First-principles data

Task: estimate the rev-vdW-DF2 result for the reaction MoO2(acac)* → MoO(acac)* + O* on Mo(321) (acac: acetylacetonate) (remark: this method puts whole depositions too far uphill).
Answer: reaction energy (each species adsorbed separately) -0.87 eV

Q: What does harmonic transition-state theory on RPBE//rev-vdW-DF2 give for CH₃* → CH₂* + H* on the Si-terminated C54-TiSi₂(111) surface?
A: The log10 of the forward rate constant in s⁻¹ (200 °C) is 3.7, the log10 of the forward rate constant in s⁻¹ (300 °C) is 5.2, the log10 of the forward rate constant in s⁻¹ (400 °C) is 6.3 and the log10 of the backward rate constant in s⁻¹ (300 °C, per site at unit coverages) is 9.8.

Task: estimate the HSE06-D3//r2SCAN+rVV10 result for Hf(OMe)4 adsorbed on bare monoclinic WO3(001) (coverage 0.92 × 10¹⁴ cm⁻², molecular state) (remark: not checked against measurements; partly dissociated, with a bond stretched by over 18%; counts from the monomer, though the vapour can be largely dimers).
Answer: adsorption energy (negative if bound) -1.76 eV

Q: What does LDA give for antipolar orthorhombic (Pbca) ZrO2 with Si on 6.25% of the cation sites and uncompensated vacancies on 1.56% of the O sites (stress-free, one quasi-random Zr30Si2O63 cell) (remark: not checked against measurements)?
A: The energy relative to the polar Pca21 phase is 11.2 meV per formula unit.